{"formula": "ZnMg₃Se₄", "sg": "Pm-3m", "xc": "PBEsol", "shear modulus (Hill average) [GPa]": 42.95, "Young's modulus (Hill average) [GPa]": 106.5, "elastic constant C11 [GPa]": 133.9, "elastic constant C12 [GPa]": 35.46, "elastic constant C44 [GPa]": 39.21, "Poisson's ratio (Hill average)": 0.240}
{"formula": "Nd2CuO4", "sg": "I4/mmm", "xc": "r2SCAN", "magnetic moment [μB/atom]": 0.84}
{"formula": "Mn₂OS", "sg": "P-4m2", "xc": "PET-OMat-S (machine-learned potential)", "lowest optical phonon at the zone centre (negative if imaginary) [cm⁻¹]": 129.8}
{"formula": "Co₃Rh", "sg": "P-6m2", "xc": "PBE", "density [g/cm³]": 9.681, "mean distance to the nearest neighbour [Å]": 2.506, "lattice constant a [Å]": 2.596, "lattice constant c [Å]": 8.219, "shortest distance from Rh to another atom [Å]": 2.596}
{"formula": "AlZnPdY", "sg": "F-43m", "xc": "MACE-MPA-0 (machine-learned potential)", "lowest optical phonon at the zone centre (negative if imaginary) [cm⁻¹]": 76.72}
{"formula": "In₂O₃", "sg": "C2/m", "case": "+2% (100) biaxial strain", "observed": "unstrained In2O3 (Ia-3): band gap = 2.7 eV", "xc": "HSE06@PBE", "computed band gap [eV]": 2.34}
{"formula": "AlInMgO₄", "sg": "R3m", "case": "+2% [1-100] uniaxial strain", "xc": "PBE", "volume [Å³/atom]": 11.6}
{"formula": "cubic ScB₁₂", "case": "-0.75% (110) biaxial strain", "xc": "LAK", "remark": "doubtful", "density of states within about 0.4 eV of the Fermi level [states/eV per atom]": 0.075}